First-principles data

Formula & Case & Functional & Remark & Result \\
\hline
dissociation of BOC(CH3)(CHC(CH3)(O))* into acac* and B* on Mo(321) & acac: acetylacetonate & r²SCAN+rVV10//rev-vdW-DF2 & the same calculation in rev-vdW-DF2 missed its lab check & activation barrier from the adsorbed reactant 0.54 eV \\
elementary step CH3Br* + * → CH3* + Br* on tetragonal MoSi2(112) with Si termination & - & r²SCAN+rVV10//rev-vdW-DF2 & the same calculation in rev-vdW-DF2 missed its lab check & activation barrier from the adsorbed reactant 0.62 eV; energy of the transition state relative to the gas-phase reactant 0.14 eV \\
reaction NiCp2* → Ni(cyclo[CCHCHCHCH])(Cp)* + H* on Ni/Si-terminated NiSi(111) & - & optB88-vdW//rev-vdW-DF2 & the same calculation in rev-vdW-DF2 missed its lab check & activation barrier from the adsorbed reactant 0.99 eV; energy of the transition state relative to the gas-phase reactant -0.92 eV \\
reaction Ru(C6H6)(chd)* → Ru(cyclo[CCHCHCHCHCH])(chd)* + H* on Ru(0001) precovered with 5.0 O per nm² & 1.59 nm² cell, chd: 1,3-cyclohexadiene & RPBE//rev-vdW-DF2 & the reactant is unbound in this method, so this means little & activation barrier from the adsorbed reactant 0.44 eV \\
the reaction cyclo[CH(SiCl2)CHCHCHCH]* → (Cp)* + SiCl2* on Si-terminated NbSi2(10-12) & - & optB88-vdW//rev-vdW-DF2 & the same calculation in rev-vdW-DF2 missed its lab check & activation barrier from the adsorbed reactant 0.76 eV \\
loss of one H atom from adsorbed CH3NHC to the Ni(111) surface, leaving CH3NC* and H* & - & rev-vdW-DF2 & this method missed its lab check & activation barrier from the adsorbed reactant 1.30 eV \\
CH3C(CH2)(CH3)N* → CH3C(CH3)N* + CH2* on Si-terminated TaSi2(10-12) & - & rev-vdW-DF2 & this method missed its lab check; the barrier may be far too high, as the path may not begin at the reactant's lowest pose & activation barrier from the adsorbed reactant 1.38 eV \\
reaction Ti(NH2)(Cp)* → Ti(Cp)* + NH2* on N/Ti-terminated TiN(100) & - & r²SCAN+rVV10//rev-vdW-DF2 & the same calculation in rev-vdW-DF2 missed its lab check & activation barrier from the adsorbed reactant 1.76 eV \\
ligand-dissociation step Rh(CF3C(O)CC(CF3)O)* ⟶ Rh* + CF3C(O)CC(CF3)O* at the Rh(211) surface & - & r²SCAN+rVV10//rev-vdW-DF2 & the same calculation in rev-vdW-DF2 missed its lab check; an earlier saddle may be higher; the slab's lower magnetic state isn't used & activation barrier from the adsorbed reactant 0.50 eV \\
reaction CH3* → CH2* + H* on Al/Ni-terminated NiAl(110) precovered with 8.5 CH3 per nm² & cell cross-section 0.94 nm^2 & optB88-vdW//rev-vdW-DF2 & the same calculation in rev-vdW-DF2 missed its lab check on clean surfaces' barriers; the layer rearranges into a higher form than its reference, and a lower one may exist & activation barrier from the adsorbed reactant 0.93 eV; reverse activation barrier from the separately adsorbed products 0.62 eV; energy of the transition state less that on the clean surface, both relative to the gas 0.78 eV \\
reaction Cu(dmap)2* → Cu(dmap)* + dmap* on Al-terminated θ-CuAl2(001) precovered with 3.8 CH3 per nm² & 1.83 nm² cell, dmap: 1-dimethylamino-2-propoxide & optB88-vdW//rev-vdW-DF2 & the same calculation in rev-vdW-DF2 missed its lab check on clean surfaces' barriers; the surface itself rearranges; the layer rearranges into a higher form than its reference, and a lower one may exist; the saddle has no imaginary mode on a rigid slab; the search may have missed a lower arrangement of the layer & activation barrier from the adsorbed reactant 0.01 eV \\
elementary step MoF4* + * → MoF3* + F* on Mo3Si(110) with Si termination & - & rev-vdW-DF2 & this method missed its lab check; a bond is so stretched that an adsorbate may be little more than its pieces & activation barrier from the adsorbed reactant 0.13 eV \\
reaction Ti(CH3CH(CH3)O)3* → Ti(CH3CH(CH3)O)2* + CH3CH(CH3)O* on Al-terminated γ-TiAl(110) & - & RPBE//rev-vdW-DF2 & may include the slab's own magnetism; the program warned about an electronic state & activation barrier from the adsorbed reactant 0.94 eV \\
splitting of adsorbed SiClN(C(CH3)(NCH3))(CH3) into surface-bound SiCl and N,N'-dimethylacetamidinate fragments on the CsCl-type RuSi(110) face terminated by both ruthenium and silicon & Me-amd: N,N'-dimethylacetamidinate & r²SCAN+rVV10//rev-vdW-DF2 & the same calculation in rev-vdW-DF2 missed its lab check & activation barrier from the adsorbed reactant 0.47 eV \\
CCCCC(a) → CCCC(a) + C(a), Al3Ta(110), Al termination & - & r²SCAN+rVV10//rev-vdW-DF2 & the same calculation in rev-vdW-DF2 missed its lab check & activation barrier from the adsorbed reactant 1.54 eV \\
splitting of adsorbed Ta(NH3)F2 into adsorbed Ta(NH3)F and one fluorine adatom on the nitrogen-terminated (10-11) plane of epsilon-phase TaN & - & r²SCAN+rVV10//rev-vdW-DF2 & the same calculation in rev-vdW-DF2 missed its lab check & activation barrier from the adsorbed reactant 0.97 eV \\